hexagonal dipotassium diselenide (P-62m)
functional: HSE06 with spin–orbit coupling
intrinsic Seebeck coefficient at 900 K: -710 uV/K

tetragonal BIT
functional: r2SCAN with spin–orbit coupling
intrinsic Seebeck coefficient along the a axis at 900 K: -261 uV/K
Seebeck coefficient along c at zero doping and T = 900 K: -926 uV/K

orthorhombic hafnium pentatelluride (Cmcm)
functional: HSE06 with spin–orbit coupling
Seebeck coefficient along c at zero doping and T = 300 K: -118 uV/K
Seebeck coefficient along c at zero doping and T = 600 K: -135 uV/K
Seebeck coefficient along c at zero doping and T = 900 K: -125 uV/K

hexagonal CaIn2 (P63/mmc)
functional: r2SCAN with spin–orbit coupling
remark: The undoped crystal's own electrons and holes change the coefficient by 10 μV/K or more up to 10²⁰ per cm³ at 300 K, up to 10²¹ at 600 K and up to 10²¹ at 900 K, and the second set's often at heavier doping and lower temperature too. Those values, of which some even have their sign reversed, hang on the overlap, and on giving electrons and holes the same relaxation time. r2SCAN can close a real gap. HSE06 gives these bands no gap
intrinsic Seebeck coefficient at room temperature: -14 uV/K
intrinsic Seebeck coefficient at 600 K: -28 uV/K
intrinsic Seebeck coefficient at 900 K: -38 uV/K

Hf2Pt2AlSb (I-42d)
functional: HSE06 with spin–orbit coupling
intrinsic Seebeck coefficient at 600 K: -190 uV/K
intrinsic Seebeck coefficient at 900 K: -192 uV/K

monoclinic ScSe2 (C2/m)
functional: r2SCAN with spin–orbit coupling
remark: The undoped crystal's own electrons and holes change the coefficient by 10 μV/K or more up to 10¹⁹ per cm³ at 600 K and up to 10¹⁹ at 900 K, and the second set's often at heavier doping and lower temperature too. Those values hang on the gap, and on giving electrons and holes the same relaxation time. r2SCAN usually makes a gap too narrow. HSE06 gives these bands a gap of 0.87 eV
Seebeck coefficient α without doping (third most conductive axis, T = 300 K): -410 uV/K
Seebeck coefficient α without doping (third most conductive axis, T = 600 K): -255 uV/K
Seebeck coefficient α without doping (third most conductive axis, T = 900 K): -187 uV/K

tetragonal SrZnSbF (P4/nmm)
functional: HSE06 with spin–orbit coupling
intrinsic Seebeck coefficient at room temperature: -207 uV/K
intrinsic Seebeck coefficient at 600 K: -131 uV/K
intrinsic Seebeck coefficient at 900 K: -84 uV/K

defect chalcopyrite zinc indium selenide
functional: r2SCAN with spin–orbit coupling
intrinsic Seebeck coefficient at 900 K: -526 uV/K